DFT results

At the r²SCAN+rVV10//rev-vdW-DF2 level, the reaction Ru(chd)(CO)3* → Ru(CO)3* + chd* on Ru(10-15) precovered with 5.9 NH per nm² (1.69 nm² cell, chd: 1,3-cyclohexadiene) (remark: the same calculation in rev-vdW-DF2 missed its lab check on clean surfaces' barriers; the layer rearranges into a higher form than its reference, and a lower one may exist; an adsorbed state may be short-lived; the search may have missed a lower arrangement of the layer; DFT didn't follow the whole path) shows an activation energy from the adsorbed reactant of 1.39 eV.
At the r²SCAN+rVV10//rev-vdW-DF2 level, the reaction Al(N(CH3)2)Br* → Al(N(CH3)2)* + Br* on Al-terminated D023-ZrAl3(110) (remark: the same calculation in rev-vdW-DF2 missed its lab check) shows an activation energy from the adsorbed reactant of 0.62 eV.
According to RPBE//rev-vdW-DF2, the reaction Al(Me-amd)Cl* → AlCl* + Me-amd* on Al/Cu-terminated η2-CuAl(001) (axes b < c < a) (Me-amd: N,N'-dimethylacetamidinate) (remark: the saddle has no imaginary mode on a rigid slab) has an activation energy from the adsorbed reactant of 0.72 eV.
At the optB88-vdW//rev-vdW-DF2 level, the reaction Al(CH3)2(Cp)* → Al(CH3)(Cp)* + CH3* on Al-terminated Ni2Al3(10-11) (remark: the same calculation in rev-vdW-DF2 missed its lab check; an adsorbate's ring lies on the surface, and has nearly left its metal) shows an activation energy from the adsorbed reactant of 0.51 eV.
According to rev-vdW-DF2, the splitting of surface-bound AlI₃ into surface-bound AlI₂ and I on the Al/Sc-terminated (111) face of Al₃Sc already carrying 16.4 adsorbed aluminum atoms per square nanometer (slab cell with a surface area of 1.16 nm²) (remark: this method missed its lab check on clean surfaces' barriers; the surface itself rearranges; the layer rearranges into a lower form than its reference; an adsorbed state may be short-lived; counts from the reactant's rearranged layer) has an activation energy from the adsorbed reactant of 0.04 eV.
At the r²SCAN+rVV10//rev-vdW-DF2 level, the elementary step Si₃H₈* → SiH₃SiHSiH₃* + H* on RuSi(110) (CsCl structure, Ru/Si termination) precovered with 7.2 Cl nm⁻² (slab cell with a surface area of 0.97 nm²) (remark: the same calculation in rev-vdW-DF2 missed its lab check on clean surfaces' barriers; the surface itself rearranges; the layer rearranges into a higher form than its reference, and a lower one may exist; it may split as it lands; the barrier may be too high, as the path starts above the reactants' lowest state) shows an activation energy from the adsorbed reactant of 1.07 eV.
At the optB88-vdW//rev-vdW-DF2 level, the reaction CHOH* → HCO* + H* on Hf/N-terminated HfN(100) (remark: the same calculation in rev-vdW-DF2 missed its lab check) shows an activation energy from the adsorbed reactant of 0.66 eV.
According to optB88-vdW//rev-vdW-DF2, the reaction AlH2(N(CH3)3)* → AlH2* + N(CH3)3* on Al/Cu-terminated θ-CuAl2(101) (remark: the same calculation in rev-vdW-DF2 missed its lab check) has an activation energy from the adsorbed reactant of 0.66 eV.
At the r²SCAN+rVV10//rev-vdW-DF2 level, the elementary step HCHO(ad) → HCO(ad) + H(ad) on acac-modified Rh(111) (ligand density 1.9 nm⁻²) (1.57 nm² cell, acac: acetylacetonate) (remark: the same calculation in rev-vdW-DF2 missed its lab check on clean surfaces' barriers; the slab's lower magnetic state isn't used) shows an activation energy from the adsorbed reactant of 0.12 eV and a reverse barrier referenced to the products adsorbed separately of 0.54 eV.
At the r²SCAN+rVV10//rev-vdW-DF2 level, dissociation of adsorbed cyclo[CH(SiI)CHCHCHCH] into cyclo[CH(Si)CHCHCHCH]* and I* on Co/Si-terminated CoSi₂(110) (remark: the same calculation in rev-vdW-DF2 missed its lab check) shows an activation energy from the adsorbed reactant of 0.28 eV.
According to r²SCAN+rVV10//rev-vdW-DF2, the reaction Ir(hfac)(CO)2* → Ir(CO)2* + hfac* on Ir(211) precovered with 7.7 CO per nm² (1.82 nm² cell, hfac: hexafluoroacetylacetonate) (remark: the same calculation in rev-vdW-DF2 missed its lab check on clean surfaces' barriers; it may split as it lands; only an estimate, as no saddle converged) has an activation energy from the adsorbed reactant of 0.39 eV.
According to r²SCAN+rVV10//rev-vdW-DF2, the reaction SiH2I2* → SiH2I* + I* on Co/Si-terminated CoSi(100) precovered with 1.3 iPr-amd per nm² (1.56 nm² cell, iPr-amd: N,N'-diisopropylacetamidinate) (remark: the same calculation in rev-vdW-DF2 missed its lab check on clean surfaces' barriers; the slab's lower magnetic state isn't used) has an activation energy from the adsorbed reactant of 0.72 eV, a reverse barrier referenced to the products adsorbed separately of 1.87 eV and an ETS relative to the gas-phase reactant of -1.66 eV.
According to r²SCAN+rVV10//rev-vdW-DF2, the reaction CH3NCH* → CH3N* + CH* on Si/Ti-terminated Ti5Si3(0001) (remark: the same calculation in rev-vdW-DF2 missed its lab check; run without spin, with rev-vdW-DF2's change with spin added; the program warned about an electronic state) has an activation energy from the adsorbed reactant of 1.13 eV.
According to r²SCAN+rVV10//rev-vdW-DF2, the reaction Ni(CH3N(CH3)CH2C(CH3)O)* → Ni* + CH3N(CH3)CH2C(CH3)O* on Ni/Si-terminated NiSi(010) (axes b < a < c) (remark: the same calculation in rev-vdW-DF2 missed its lab check; the barrier may be too low, as DFT didn't follow the whole path) has an activation energy from the adsorbed reactant of 0.73 eV.
According to r²SCAN+rVV10//rev-vdW-DF2, the reaction Al(EtCp)Cl2* → Al(EtCp)Cl* + Cl* on Al/Co-terminated CoAl(110) (remark: the same calculation in rev-vdW-DF2 missed its lab check; an adsorbate's ring lies on the surface, and has nearly left its metal; the slab's lower magnetic state isn't used) has an activation energy from the adsorbed reactant of 0.09 eV.
At the optB88-vdW//rev-vdW-DF2 level, the reaction CH3CHCHC* → CH2CHCHC* + H* on Pt(111) (remark: the same calculation in rev-vdW-DF2 missed its lab check; the barrier may be too low, as DFT didn't follow the whole path) shows an activation energy from the adsorbed reactant of 0.74 eV.
According to optB88-vdW//rev-vdW-DF2, the dissociation of CH₃CH* into CH₂CH* and H* on the Si-terminated HfSi(210) surface (lattice parameters b < c < a) (remark: the same calculation in rev-vdW-DF2 missed its lab check) has an activation energy from the adsorbed reactant of 0.82 eV.
According to RPBE//rev-vdW-DF2, CH₃CH₂CH₃* scission to CH₃CH₂CH₂* + H* on Si-terminated ZrSi₂ (021) (axis convention c < a < b) (remark: the barrier may be too low, as DFT didn't follow the whole path; the reactant is unbound in this method, so this means little) has an activation energy from the adsorbed reactant of 1.55 eV.
According to r²SCAN+rVV10//rev-vdW-DF2, the splitting of surface-bound AlCl₃ into surface-bound AlCl₂ and Cl on the Al/Ir-terminated (110) face of IrAl already carrying 3.9 adsorbed aluminum atoms per square nanometer (slab cell with a surface area of 1.02 nm²) (remark: the same calculation in rev-vdW-DF2 missed its lab check on clean surfaces' barriers; it may split as it lands) has an activation energy from the adsorbed reactant of 0.74 eV.
According to RPBE//rev-vdW-DF2, the reaction SiH₂I₂* → SiH₂I* + I* on Si-terminated MnP-type RhSi(011) (axes b < a < c) precovered with 8.8 Cl per nm² (slab cell with a surface area of 1.58 nm²) (remark: a lower path may have been missed; the reactant is unbound in this method, so this means little) has an activation energy from the adsorbed reactant of 0.93 eV.
According to RPBE//rev-vdW-DF2, the reaction Mo((CH3)3CN)2(N(CH3)2)2* → Mo(CH3C(CH2)(CH3)N)((CH3)3CN)(N(CH3)2)2* + H* on Si-terminated tetragonal MoSi2(112) precovered with 4.8 Cl per nm² (1.65 nm² cell) (remark: the surface itself rearranges; the layer rearranges into a higher form than its reference, and a lower one may exist; the reactant is unbound in this method, so this means little) has an activation energy from the adsorbed reactant of 2.50 eV.
At the r²SCAN+rVV10//rev-vdW-DF2 level, *SiH₂I → *SiH₂ + *I on Mo₅Si₃(110) (Si-terminated) (remark: the same calculation in rev-vdW-DF2 missed its lab check) shows an activation energy from the adsorbed reactant of 0.44 eV.
According to RPBE//rev-vdW-DF2, the elementary step *HN(CH₃)₂ → *N(CH₃)₂ + *H over Sc/Si-terminated ScSi(010) (lattice parameters ordered c < a < b) has an activation energy from the adsorbed reactant of 1.10 eV and an ETS relative to the gas-phase reactant of 0.58 eV.
According to optB88-vdW//rev-vdW-DF2, the dissociation of adsorbed Si₃H₈ into adsorbed SiH₃SiHSiH₃ and H on the Cl-covered, Si-terminated Mo₃Si(110) surface (8.9 Cl nm⁻²) (slab cell with a surface area of 1.35 nm²) (remark: the same calculation in rev-vdW-DF2 missed its lab check on clean surfaces' barriers; the saddle has no imaginary mode on a rigid slab; the layer rearranges into a higher form than its reference, and a lower one may exist; the barrier may be too low, as DFT didn't follow the whole path; the saddle is mainly another motion than the bond's breaking) has an activation energy from the adsorbed reactant of 2.61 eV and an ETS relative to the gas-phase reactant of 2.12 eV.
At the rev-vdW-DF2 level, the reaction Al(C2H5)2(Cp)* → Al(C2H5)(Cp)* + C₂H₅* on Al/Rh-terminated RhAl(110) (remark: this method missed its lab check; an adsorbate's ring lies on the surface, and has nearly left its metal) shows an activation energy from the adsorbed reactant of 0.24 eV.
At the RPBE//rev-vdW-DF2 level, CH₃CH₂OH* decomposition to CH₂CH₂OH* + H* over Mo(110) in the presence of coadsorbed ethylcyclopentadienyl (EtCp) at 2.3 nm⁻² (slab cell with a surface area of 1.75 nm²) (remark: the reactant is unbound in this method, so this means little) shows an activation energy from the adsorbed reactant of 1.38 eV.
At the r²SCAN+rVV10//rev-vdW-DF2 level, the reaction HCl* → Cl* + H* on Ni-terminated δ-Ni2Si(100) (axes b < a < c) precovered with 3.8 SiCl per nm² (1.05 nm² cell) (remark: the same calculation in rev-vdW-DF2 missed its lab check on clean surfaces' barriers) shows an activation energy from the adsorbed reactant of 0.10 eV and a reverse barrier referenced to the products adsorbed separately of 0.93 eV.
At the optB88-vdW//rev-vdW-DF2 level, the reaction Si3H8* → SiH3SiHSiH3* + H* on Si-terminated PtSi(011) (axes b < a < c) precovered with 5.1 F per nm² (1.58 nm² cell) (remark: the same calculation in rev-vdW-DF2 missed its lab check on clean surfaces' barriers; it may split as it lands) shows an activation energy from the adsorbed reactant of 0.44 eV.
At the r²SCAN+rVV10//rev-vdW-DF2 level, the reaction SiH3N(C(CH3)(NCH(CH3)2))(CH(CH3)2)* → iPr-amd* + SiH3* on Si-terminated NiSi2(111) (iPr-amd: N,N'-diisopropylacetamidinate) (remark: the same calculation in rev-vdW-DF2 missed its lab check; a lower, chelated state may have been missed) shows an activation energy from the adsorbed reactant of 0.26 eV.
At the r²SCAN+rVV10//rev-vdW-DF2 level, the reaction TaF5* → TaF4* + F* on Si-terminated TaSi2(10-12) precovered with 11.8 Si per nm² (1.53 nm² cell) (remark: the same calculation in rev-vdW-DF2 missed its lab check on clean surfaces' barriers) shows an activation energy from the adsorbed reactant of 0.05 eV, an ETS relative to the gas-phase reactant of -0.90 eV and a TS energy shift, covered minus clean surface, gas-referenced of -0.40 eV.
According to RPBE//rev-vdW-DF2, the reaction Al(CH3)2Cl* → Al(CH3)2* + Cl* on Al-terminated RuAl(100) precovered with 2.5 Me-amd per nm² (1.61 nm² cell, Me-amd: N,N'-dimethylacetamidinate) (remark: the saddle has no imaginary mode on a rigid slab; the layer rearranges into a higher form than its reference, and a lower one may exist; the reactant is unbound in this method, so this means little) has an activation energy from the adsorbed reactant of 0.37 eV.
According to r²SCAN+rVV10//rev-vdW-DF2, the dissociation of adsorbed NbCl₅ into adsorbed NbCl₄ and Cl on the I-covered, Si-terminated NbSi₂(101̄2) surface (5.2 I nm⁻²) (slab cell with a surface area of 1.53 nm²) (remark: the same calculation in rev-vdW-DF2 missed its lab check on clean surfaces' barriers; only an estimate, as no saddle converged) has an activation energy from the adsorbed reactant of 0.24 eV.